DFT results

When Pt2 Zn3 Zr1 in P6/mmm is calculated with r²SCAN, the real part of the dielectric constant at a wavelength of 633 nm is -3.7 and the dielectric loss factor ε″ at 633 nm wavelength is 16. When Ti3TlN in Pm-3m is calculated with r²SCAN, the real part of the dielectric constant at a wavelength of 633 nm is 11 and the dielectric loss factor ε″ at 633 nm wavelength is 16. We ran r²SCAN on Ga6 Pd1 Pt2 in P-3m1 and found that its real part of the dielectric constant at a wavelength of 633 nm is -14 and its dielectric loss factor ε″ at 633 nm wavelength is 6.3. When Cu4 Ni1 Y1 in P-6m2 is calculated with r²SCAN, the real part of the dielectric constant at a wavelength of 633 nm is -6.5 and the dielectric loss factor ε″ at 633 nm wavelength is 16. When Ge3 Ru1 Sr1 in P6₃/mmc is calculated with r²SCAN, the real part of the dielectric constant at a wavelength of 633 nm is 27 and the dielectric loss factor ε″ at 633 nm wavelength is 21. When Hf1 In1 Zn2 Zr1 in Amm2 is calculated with r²SCAN, the real part of the dielectric constant at a wavelength of 633 nm is 3.6 and the dielectric loss factor ε″ at 633 nm wavelength is 21. We ran r²SCAN+rVV10 on Pd1 Se2 Tl2 in Pbam and found that its real part of the dielectric constant at a wavelength of 633 nm is 2.4 and its dielectric loss factor ε″ at 633 nm wavelength is 17. We ran r²SCAN on N4 Sc3 Ti1 in Cmmm and found that its real part of the dielectric constant at a wavelength of 633 nm is 4.0 and its dielectric loss factor ε″ at 633 nm wavelength is 0.87.